Computed values

Formula, Symmetry, Case, Theory, Mean initial-state estimate of the B 1s binding energy [eV], Range of the initial-state estimates of B 1s over the sites [eV]
Zr4NbHgCdTlB8, #156, element: B, "r²SCAN, initial state alone", 187.87, 0.34